First-principles data

| crystal | space group | functional | maximum phonon energy [meV] |
|---|---|---|---|
| InZnMg14 | P4/mmm, No. 123 | DFT (r2SCAN) | 35 |
| Al5Ag2Sr | Immm, No. 71 | DFT (r2SCAN) | 46 |